DFT results

ordered Sc$_{0.4}$Al$_{0.4}$Ga$_{0.2}$N (space group R-3m) by PET-OMat-S (machine-learned potential) -> G$_{H}$ 124.2 GPa, isotropic Young's modulus in the Voigt–Reuss–Hill (VRH) scheme 311.9 GPa, C$_{11}$ 429.0 GPa, C$_{12}$ 127.8 GPa, C$_{13}$ 82.78 GPa, C$_{33}$ 468.7 GPa
ordered SnSe$_{0.75}$Te$_{0.25}$, freestanding sheet, both in-plane lattice constants changed by +0.75% by HSE12s -> E$_{vac}$ − E$_{VBM}$ 4.73 eV
4H-GeC, uniaxial [0001] strain of -3% by DFT-LDA -> reciprocal of the direction-averaged inverse hole effective mass 0.398 mₑ
strontium carbide (SrC$_{2}$) (space group C2/m) by DFT (PBEsol) -> ε$_{s}$ 9.0
yttrium palladium zinc silicide (Y$_{2}$Pd$_{3}$ZnSi$_{4}$) (space group P-4m2) by r2SCAN+D3(BJ) -> formation energy -0.86 eV/atom
In2Al3PAs4 (space group Imm2) by PET-OMat-S (machine-learned potential) (remark: without LO-TO splitting) -> top zone-centre optical mode 386 cm⁻¹
MnRh$_{2}$In intermetallic (space group P4/mmm), -2% biaxial strain parallel to (001) by hybrid DFT (HSE06) -> mean atomic volume 15.1 Å³/atom
GaBr2 (space group C2/m), at 3 GPa by DD-PBE0 -> calculated bandgap 3.76 eV
Ba$_{2}$MgSO$_{6}$ (space group Fm-3m) by DFT (PBEsol) -> G$_{H}$ 76.75 GPa, isotropic Young's modulus in the Voigt–Reuss–Hill (VRH) scheme 194.2 GPa, C$_{11}$ 194.2 GPa, C$_{12}$ 109.5 GPa, C$_{44}$ 114.2 GPa
cadmium bromide (CdBr$_{2}$), freestanding sheet by HSE06@PBE -> E$_{vac}$ − E$_{VBM}$ 8.04 eV
Sr$_{2}$GeO$_{4}$ (space group I4/mmm) by TM -> formation energy -2.60 eV/atom
C$_{6}$H$_{14}$N$_{4}$O$_{4}$Te$_{2}$ (space group P-1), external pressure of 2 GPa by DD-RSH-CAM -> calculated bandgap 3.61 eV
barium iron cobalt phosphide (BaFeCoP$_{2}$) (space group F222) by HISS -> calculated bandgap 0.00 eV
InTe2 (space group P-3m1), +1% biaxial strain in the (10-10) plane, other dimensions held by DFT-LDA -> electronic density of states near the Fermi level (within about 0.2 eV) 0.545 states/eV per atom, ⟨v$_{F}$⟩ 8.013 10⁵ m/s, elastic strain energy 2.255 meV per atom, average in-plane stress (σ$_{xx}$ + σ$_{yy}$)/2 (tensile > 0) 1.206 GPa
C$_{20}$H$_{16}$Br$_{2}$ (space group P-1), +0.8% biaxial strain parallel to (001) by r2SCAN+D3(BJ) -> elastic strain energy 0.090 meV per atom, average in-plane stress (σ$_{xx}$ + σ$_{yy}$)/2 (tensile > 0) 0.201 GPa
cadmium gallium selenide (CdGa$_{4}$Se$_{7}$) (space group C2/c) by MACE-MPA-0 (machine-learned potential) -> mean atomic volume 27.6 Å³/atom
CaAsS$_{3}$ (space group R-3), in the unit cell of CaPS$_{3}$ by rev-vdW-DF2 -> reciprocal of the direction-averaged inverse hole effective mass 1.486 mₑ
ordered CdHf$_{0.5}$Ti$_{0.5}$O$_{3}$ (space group R3), uniaxial [0001] strain of +1.5% by DFT (PBEsol) -> elastic strain energy 1.130 meV per atom, longitudinal stress in uniaxial tension (+) or compression (−) 2.182 GPa
tantalum tungsten selenide (TaW$_{3}$Se$_{8}$) (space group P-6m2), uniaxial [11-20] strain of -1% by r2SCAN+D3(BJ) -> electronic density of states near the Fermi level (within about 0.4 eV) 0.202 states/eV per atom, elastic strain energy 1.241 meV per atom, longitudinal stress in uniaxial tension (+) or compression (−) -1.863 GPa
NaAuSe2 (space group C2/m) by hybrid DFT (HSE06) (remark: doubtful: it includes the strain energy of another functional's geometry) -> formation energy -0.54 eV/atom
Mn$_{2}$Fe$_{3}$Co$_{2}$Pt intermetallic (space group C2/m) by PBEsol+DMFT -> maximum dynamically screened moment of a d shell in the paramagnetic state 3.371 μB, highest instantaneous on-site magnetic moment of the d electrons 3.571 μB
HfCrIr$_{6}$ intermetallic (space group P4/mmm) by SevenNet-l3i5 (machine-learned potential) (remark: without LO-TO splitting) -> top zone-centre optical mode 230 cm⁻¹
NiCN$_{2}$ (space group Cmcm) by MS1 -> maximum spin magnetic moment on a single atom 1.545 μB
Ni$_{8}$As$_{2}$P (space group C2/m), +1.6% biaxial strain parallel to (001) by DFT (r2SCAN) -> a-axis length 12.98 angstrom, b lattice parameter 3.814 angstrom, c-axis length 5.595 angstrom, crystal density 8.536 g/cm3, mean NN distance 2.267 angstrom, minimum first-shell coordination distance d$_{min}$ of P 2.213 angstrom
CO$_{2}$-III (space group Cmce), external pressure of 6 GPa by r2SCAN+D3(BJ) -> electron band mass 1.17 mₑ
EuPtAl$_{2}$ intermetallic (space group R-3m) by DFT (r2SCAN) -> formation energy -0.88 eV/atom
BaPdZn$_{3}$ intermetallic (space group Pm-3m), external pressure of 6 GPa by MACE-MPA-0 (machine-learned potential) -> mean atomic volume 22.3 Å³/atom
silver mercury gallium telluride (AgHg$_{2}$GaTe$_{4}$) (space group I-4) by DFT (r2SCAN) -> frequency of the lowest Γ-point optical mode (negative values denote imaginary frequencies) 22.23 cm⁻¹
zirconium arsenide (Zr$_{3}$As$_{4}$) (space group I-43d), -2.4% [001] uniaxial strain, lateral dimensions fixed by hybrid DFT (HSE06) -> calculated bandgap 0.00 eV
FeAu (space group P4/mmm) by DFT (PBEsol) -> isotropic aggregate V$_{P}$ 4.135 km s⁻¹, aggregate shear-wave velocity V$_{S}$ 1.943 km s⁻¹, Debye temperature derived from elastic moduli 267.4 K
Sn4SSe2Te (space group R3m) by PET-MAD-S 1.6 (machine-learned potential) -> G$_{H}$ 15.67 GPa, isotropic Young's modulus in the Voigt–Reuss–Hill (VRH) scheme 39.79 GPa, C$_{11}$ 69.93 GPa, C$_{12}$ 22.47 GPa, C$_{13}$ 23.17 GPa, C$_{33}$ 24.11 GPa
niobium selenide (NbSe$_{3}$) (space group P2$_{1}$/m) by rev-vdW-DF2 -> formation energy -0.68 eV/atom